Calculated properties

amorphous InGaZnO4 (cooled at 270 K/ps), O atom (bonded to 2 In and 1 Zn; 3.11 Å from the defect) at interstitial H (charge -1; as H on metal; nearest metals In at 1.8 Å, In at 2.8 Å, Zn at 3.1 Å, Ga at 3.1 Å and Zn at 3.3 Å); LAK on r2SCAN geometries (remark: such values missed their lab check; a learned potential made the glass; usually not the lowest form at this charge; the sign means little, as η is near 1); ¹⁷O quadrupolar coupling constant C_Q: -4.94 MHz
7 at.% F-doped silica glass (SiOF) modeled as Si36F8O68, reaction Si-O + H2 → Si-H + H-O of one molecule with one Si-O bond, mean value for 3 representative bonds; r2SCAN+rVV10 (remark: barely checked against measurements; the glass is a bond-switching model; probably about 0.2 eV too low, to judge by coupled cluster on molecules; at some sites a higher saddle may lie on the way); E(TS) − E(free molecule) − E(empty glass): 2.65 eV; barrier height from the molecule's lowest-energy configuration adjacent to the bond: 2.77 eV
layered hexagonal (held flat) Al0.75Sc0.25N with P on 8.33% of the anion sites, stress-free, one quasi-random Al36Sc12P4N44 cell; LDA (remark: not checked against measurements); energy relative to the wurtzite phase: 169.1 meV per formula unit
aqueous conversion of [Ni(C5H10NO2S)(H2O)3]⁺ (octahedral, triplet, ligand bound by 1 amine N, 1 carboxyl O and 1 thioether S) to [Ni(C5H10NO2S)(H2O)4]⁺ (octahedral, triplet, ligand bound by 1 amine N and 1 thioether S), balanced by liquid water; ligand, in any protonation state: L-methioninate; r2SCAN-D4/SMD//B3LYP-D4 with no outer waters (remark: not checked against measurements); standard free energy change ΔG° at 25 °C: 29.2 kJ/mol
a-Ga-Zn-O (cation ratio Ga:Zn = 5:1), O vacancy (charge +1; the missing O was bonded to 3 Ga and 1 Zn; nearest metals Ga at 1.7 Å, Ga at 2.1 Å, Ga at 2.1 Å, Zn at 2.7 Å and Ga at 3.5 Å); HSE (remark: not checked against measurements; a learned potential made the glass); excess energy over the mean of the next higher and next lower charge states (positive means never the ground state): 1.11 eV
a-Si3N4 surface bearing 4.3 NH2 groups and 4.3 NH groups per nm², reaction [C4H7O]H* + RuO4 → [C4H7O]ORuO2(OH)* at a full inhibitor layer of butanal (bound by butanal → C4H8O*; 0.9 per nm²), in-plane cell area 1.16 nm²; HSE06-D3(BJ)//r2SCAN+rVV10 (remark: not checked against measurements; its edge-sharing tetrahedra may be unusually reactive; its electronic state is in doubt; one patch of a glass that a learned potential made; the slab has a lower form); ΔE‡ relative to the separated reactants: -0.06 eV; activation barrier relative to the adsorbed state: 0.67 eV
amorphous In-Ga-Zn oxide (In:Ga:Zn = 3:2:1), O atom (bonded to 3 In and 1 Zn; 3.06 Å from the defect) at interstitial H (charge -1; as a hydroxyl; nearest metals Zn at 2.6 Å, Ga at 2.6 Å, In at 2.8 Å, Ga at 2.9 Å and Zn at 3.3 Å); LAK on r2SCAN geometries (remark: such values missed their lab check; a learned potential made the glass; metals trap two of the electrons, and in HSE06 such forms are almost never as stable as charge +1; includes a lasting rearrangement of the glass); ¹⁷O quadrupolar coupling constant C_Q: 1.62 MHz
gas-phase dissociative ionization e⁻ + TiCl3(NEt2) → TiCl3⁺ + NEt2 + 2 e⁻; ωB97M-V//ωB97X-D3(BJ) (remark: not checked against measurements); thermochemical threshold at 0 K: 12.08 eV
SiH3I* → SiH2I* + H* on Ru/Si-terminated RuSi(110) with the CsCl structure; harmonic transition-state theory on rev-vdW-DF2 (remark: this method missed its lab check on barriers; it probably has a faster way to split); base-10 logarithm of the per-site reverse rate constant in s⁻¹ at 300 °C and unit coverages: 9.5; log10 of the fraction of gas-phase collisions with the surface that lead to reaction at 300 °C: 0.0
a 4-atom Ir cluster on bare NiAl(110), lowest flat-lying form; r2SCAN+rVV10; shortest Ir-Ir bond length in the cluster: 2.43 Å; shortest adsorbate–Al(surface) distance: 2.44 Å; cluster charge by Bader (QTAIM) partitioning: -3.94 e; μ_spin(cluster), Hirshfeld: 0.8 Bohr magnetons; adhesion energy of the cluster to the support, without cluster relaxation energy (positive = attractive): 12.38 eV
amorphous InGaZnO_x (In/Ga/Zn molar ratio 4/1/1), random O atom, defect-free; r2SCAN with a full core hole (remark: such values missed their lab check; a learned potential made the glass); 1σ of the O K-edge XANES centroid (N = 32 sites): 0.26 eV; centroid of the O K-edge X-ray absorption spectrum from 528 to 548 eV, broadened by 1 eV, aligned to the experimental peak of ZnO and averaged over the 7 O sites coordinated by 2 In and 1 Ga: 538.41 eV; O K-edge XAS centroid (528–548 eV, 1 eV broadening, calibrated to the measured ZnO peak, averaged over the 3 O sites bonded to 2 In, 1 Ga and 1 Zn): 538.14 eV; normalized first moment of the O K-edge absorption spectrum over 528–548 eV (1 eV broadening, calibrated to the measured ZnO peak, 3-site average for O bound to 3 In): 538.33 eV; centroid of the O K-edge X-ray absorption spectrum from 528 to 548 eV, broadened by 1 eV, aligned to the experimental peak of ZnO and averaged over the 8 O sites coordinated by 3 In and 1 Zn: 538.27 eV; normalized first moment of the O K-edge absorption spectrum over 528–548 eV (1 eV broadening, calibrated to the measured ZnO peak, 3-site average for O bound to 4 In): 538.12 eV
gas-phase reaction Pd(OAc)2 → Pd(OAc) + OAc; a collision-limit estimate on PBE0-D3(BJ) (remark: not checked against measurements); upper bound on log10(k∞/s⁻¹) at 200 °C: -14.9; upper bound on log10(k∞/s⁻¹) at 300 °C: -8.7; upper bound on log10(k∞/s⁻¹) at 400 °C: -4.3
gas-phase reaction SiMe3(NMe2) + HF → SiMe3F + HNMe2; transition-state theory on CCSD(T)//PBE0-D3(BJ) (remark: not checked against measurements; the barrier from the reactants' complex may be much higher); log10 of the reaction frequency per molecule (s⁻¹) in 100 Pa of co-reactant at 200 °C: 0.1; log10 of the reaction frequency per molecule (s⁻¹) in 100 Pa of co-reactant at 300 °C: 0.4; log10 of the reaction frequency per molecule (s⁻¹) in 100 Pa of co-reactant at 400 °C: 0.6
(010) 180° domain wall in orthorhombic Pca21 ZrO2, tetragonal distortion pattern preserved, polar layers aligned, strain perpendicular to the polar axis of 0% along a and -3% along b; LDA on r2SCAN+rVV10 geometries (remark: not checked against measurements); EDW: 450.9 mJ/m²; energy barrier for collective wall migration by one step (O remains in its cation tetrahedron): 0.0 mJ/m²
Pd3Ti2 in Cmcm, r2SCAN-relaxed structure, c < b < a; r²SCAN; ballistic conductance per unit area across the (111) plane: 0.477 ×10¹⁵ S/m²
amorphous SiO2 with 4.1 OH/nm², reaction C5H13O3Si* + H* → C5H14O3Si at a full inhibitor layer of trimethoxy(propyl)silane (bound by Si(nPr)(OMe)3 + H* → SiC5H13O2* + CH4O; 2.8 per nm²), in-plane cell area 1.45 nm²; optB88-vdW//r2SCAN+rVV10 (remark: r2SCAN+rVV10 missed its lab check on layers' densities and losses; one patch of a glass that a learned potential made; the slab has a lower form); energy of reaction to the adsorbed products: 2.55 eV; E_rxn, separated final state: 3.84 eV; energy cost of desorbing the volatile by-product: 1.29 eV
two-atom system of uncharged Ca and Tl in free space, minimum-energy electronic state among those found; scalar-relativistic r2SCAN; energy of the HOMO with the atoms 2.2 Å apart: -3.79 eV; energy of the HOMO with the atoms 2.4 Å apart: -3.55 eV; energy of the HOMO with the atoms 2.6 Å apart: -3.35 eV; energy of the HOMO with the atoms 2.8 Å apart: -3.50 eV
gaseous SiH2(NsBu2)⁺, cation of: (di-sec-butylamido)dihydridosilicon; ωB97M-V//ωB97X-D3(BJ); ground-state spin multiplicity (2S + 1): 1
interstitial H in amorphous In-Zn oxide (In:Zn = 1:3), mean over sites; HSE06 (relaxed in HSE06) (remark: a learned potential made the glass; not checked against measurements; only 7 of 28 sites gave a value; in r2SCAN it would probably ionise first at some sites; a larger cell would probably lower r2SCAN's barrier at most sites); lowest single-hop barrier from metal-bound H to hydroxyl, charge state -1: 1.05 eV
SiHCl2 on the Si-terminated (111) facet of TiSi2 (C54 structure) after preadsorption of 4.4 CH3CH(CH3)O per nm², slab cell with a surface area of 1.36 nm²; rev-vdW-DF2 (remark: the surface itself rearranges; the layer rearranges into a higher form than its reference, and a lower one may exist; an adsorbed state may be short-lived; the layer has a lower arrangement that the search missed; the search may have missed a lower arrangement of the layer); total net Bader charge summed over the adsorbate atoms: -0.41 e; ΔΦ (after minus before adsorption): 0.39 eV; ω_max of the adsorbate (harmonic): 2201 cm-1
S substituting for Si at the coincidence interface of C54 TiSi2(001) with Ta-terminated WC-type TaN(0001), one solute in every 1.38 nm², 7:19 surface cells coincident, 4.2° twist, TaN lattice strained by -1.2% and -1.8%, axes ordered from a (shortest) to c (longest); GGA-PBEsol (remark: not checked against measurements; an idealized interface, with no sites tried inside the TaN); energy of the solute at its most stable segregation site minus that on a substitutional site in bulk TiSi2: -1.19 eV
diamond (carbon), defect pair of interstitial carbon and interstitial carbon, charge +1, C2h symmetry, local vibrational mode: the 2nd highest of 5 found about its light atoms, shared by the defect's C and C; HSE06 at r2SCAN's lattice (remark: the defect has a further local mode, which wasn't calculated); harmonic frequency: 1980 cm-1
a parallel bilayer of WS2 in AbA BcB stacking, under a vertical pressure of 1 GPa, sites lettered from the bottom, anions in capitals; optB86b-vdW (remark: not checked against measurements); calculated Eg: 1.37 eV
an O dangling bond (backed by two Al) near the interface of amorphous Al2O3 on monolayer MoS2, 2.1 Å into the amorphous Al2O3 from interface 2; TASK (remark: one site in one model; shallow levels aren't counted); charge state stable throughout the bandgap of single-layer MoS2: -1 e
HI in water, singlet; B3LYP-D4/C-PCM with no outer waters; harmonic wavenumber: 2272 cm-1
wurtzite-structure GaN with 6.25% cation-site occupancy by hafnium and 2.08% charge-compensating metal-site vacancies, zero external stress, random alloy modelled by one Ga44Hf3N48 SQS; HSE (remark: not checked against measurements); lattice constant a: 3.214 Å; lattice constant c: 5.194 Å
CH2CH2OH + O → CHCH2OH + OH reaction with all species adsorbed on Ru(0001); r2SCAN+rVV10//rev-vdW-DF2 (remark: not checked against measurements); surface reaction energy ΔE, each adsorbate in its own cell: 0.51 eV
H_i in a supercell of m-HfO2(010) between Pt(111) electrode slabs, in the electrode, 3.8 Å from interface 1, 9.4×10¹³ cm⁻²; HSE (remark: one site in one model; only metastable here; run without spin; not checked against measurements); defect formation energy for electrons exchanged with the electrode Fermi level, with respect to H2 molecules: 0.18 eV
surface reaction CH3N(CH2)CH3_ads → N(CH3)2_ads + CH2_ads on Al3Ta(110), Al termination; r2SCAN+rVV10//rev-vdW-DF2 (remark: the same calculation in rev-vdW-DF2 missed its lab check); activation barrier relative to the adsorbed reactant: 1.72 eV
ruthenium at the coincidence-lattice interface of molybdenum (110) with the titanium-terminated (111) face of TiN, solute coverage 1 atom per 0.98 nm², 14:13 coincidence cell, 0.8° rotation, TiN strained 0.2% and -2.7%; r²SCAN (remark: not checked against measurements; an idealized interface, with no sites tried inside the TiN); E_seg^FS, solute from a bulk substitutional site in Mo to the TiN fracture surface (negative = binding): -0.36 eV
intermediate of the gas-phase reaction HN(CH3)2 + SiCl(OSiH3)3 → HCl + Si(OSiH3)3(N(CH3)2), singlet, whose only reacting bonds are the old H-N and the new Si-N; second reactant: a molecular model of a chloride; surface modeled: silica; ωB97X-D3(BJ); H–N distance (bond broken in the reaction): 1.08 Å; Mayer bond index of the H-N bond that the reaction cleaves: 0.73; Si–Cl distance (bond broken in the reaction): 3.22 Å; Mayer bond index of the Si-Cl bond that the reaction cleaves: 0.17; d(H–Cl) for the bond formed by the reaction: 1.86 Å; Mayer bond order (MBO) of the H–Cl bond created during the reaction: 0.36
molybdenum disilicide in I4/mmm; r²SCAN (remark: not checked against measurements); ballistic conductance per cross-sectional area of the bulk crystal for [100] transport at room temperature: 0.108 ×10¹⁵ S/m²